Calculated properties

K2LiBP2O8 (P21/c) by DFT-r2SCAN → conduction-band density-of-states effective mass 0.55 m_e, CB effective density of states at room temperature 1e+19 cm⁻³, CB1–CB2 separation 1.42 eV, hole effective mass 14 m_e, m*_DOS,h 14 m_e, NV (300 K) 1.3e+21 cm⁻³
defect chalcopyrite zinc aluminum telluride by r2SCAN+rVV10 → conduction-band density-of-states effective mass 0.40 m_e, CB effective density of states at room temperature 6.4e+18 cm⁻³, CB1–CB2 separation 0.25 eV, hole effective mass 0.65 m_e, m*_DOS,h 2.0 m_e, NV (300 K) 7.3e+19 cm⁻³
Sr2AuF6 (Cmce) by DFT-r2SCAN → conduction-band density-of-states effective mass 23 m_e, CB effective density of states at room temperature 2.8e+21 cm⁻³, E(next same-spin CB) − E(lowest CB) 1.66 eV, m*_DOS,h 20 m_e, NV (300 K) 2.3e+21 cm⁻³, spacing between the uppermost valence band and the next one of like spin 1.22 eV
RbEr2Cu3S5 (Cmcm) by DFT-r2SCAN → conduction-band density-of-states effective mass 0.91 m_e, CB effective density of states at room temperature 2.2e+19 cm⁻³, CB1–CB2 separation 0.00 eV, hole effective mass 1.2 m_e, m*_DOS,h 1.4 m_e, NV (300 K) 4.1e+19 cm⁻³
Sm5As2O10Cl (C2/m) by DFT-r2SCAN → conduction-band density-of-states effective mass 0.85 m_e, CB effective density of states at room temperature 2e+19 cm⁻³, CB1–CB2 separation 0.15 eV, hole effective mass 5.3 m_e, m*_DOS,h 8.6 m_e, NV (300 K) 6.3e+20 cm⁻³
Cs4CeF7 (C2/m) by r2SCAN+U → conduction-band density-of-states effective mass 9.1 m_e, CB effective density of states at room temperature 6.9e+20 cm⁻³, E(next same-spin CB) − E(lowest CB) 0.08 eV, ΔE from CBM to opposite-spin CBM 0.01 eV, m*_DOS,h 21 m_e, NV (300 K) 2.5e+21 cm⁻³
CsTmCdBr6 (P312) by r2SCAN+rVV10 → conduction-band density-of-states effective mass 0.68 m_e, CB effective density of states at room temperature 1.4e+19 cm⁻³, CB1–CB2 separation 1.15 eV, hole effective mass 6.0 m_e, m*_DOS,h 11 m_e, NV (300 K) 9e+20 cm⁻³
C10H9BrCuNS (P-1) by r2SCAN+rVV10 → conduction-band density-of-states effective mass 6.7 m_e, CB effective density of states at room temperature 4.3e+20 cm⁻³, CB1–CB2 separation 0.12 eV, m*_DOS,h 17 m_e, NV (300 K) 1.7e+21 cm⁻³, valence-band separation Ev1 − Ev2 0.59 eV